First-principles data

* Mg₂Ge₂AsP₃ (#5): LAK (remark: doubtful: it includes the strain energy of another functional's geometry) ΔE_mix vs. I4̄2d MgGeP₂ and I4̄2d MgGeAs₂ 4.047 meV/atom